First-principles data

1. MgAl2O4 (P3m1), (11-20) surface, ending in half a plane of AlO2 over MgAlO2, from the bulk band edges: hybrid DFT (HSE06) E_vac − E_CBM 1.46 eV
2. LuV0.5As0.5O4 (#141), substitutionally disordered alloy: DFT (r2SCAN) average V–O nearest-neighbor distance 1.71 Å, average As–O nearest-neighbor distance 1.69 Å
3. HgBeS2 (Pna21), Hg on S's site, site 4a at 0.11 0.16 0.6: hybrid DFT (HSE06) (remark: further charges may be stable) trap level Et − Ev (+2/+1) 2.00 eV, trap depth Ec − Et (+2/+1) 0.57 eV, trap level Et − Ev (+1/0) 2.12 eV, trap depth Ec − Et (+1/0) 0.46 eV
4. BaIn2O4 (#14): r2SCAN with HSE06 band edges p-type doping limit above the VBM 0.95 eV, EC − EF at the n-type dopability limit -0.81 eV